Computed values

## AgInSn3 (space group C2/m), (001) surface, 11.6 Å film
HSE06 results
remark: doubtful: it includes the strain energy of another functional's geometry
γ_surf: 0.4 J/m²

## ordered NbW0.5Mo0.5(110) surface (space group P4/mmm, No. 123), t_film = 9.0 Å
HSE06 results
remark: doubtful: it includes the strain energy of another functional's geometry
γ_surf: 2.9 J/m²

## RhZrAs(110) surface (space group F-43m, No. 216), t_film = 8.5 Å
r²SCAN results
γ_surf: 1.8 J/m²

## SnIr2Sr2(010) surface (space group C2/c, No. 15), t_film = 9.1 Å
HISS results
remark: doubtful: it includes the strain energy of another functional's geometry
γ_surf: 1.1 J/m²